First-principles data

LC-ωPBE-D3(BJ)/SMD//B3LYP-D4 run on aqueous cleavage of the Si-O bond of Si(OSi(OH)3)F2-OSi(OH)3 (a cluster model of SiO2) by F⁻, 3 additional explicit H₂O, etchant at 1 mol L⁻¹, associative reaction path (remark: this method missed its lab check; the change with temperature is unreliable) finished: log10 of the Eyring rate per bond in s⁻¹ (80 °C, 1 mol/L of etchant) = 5.2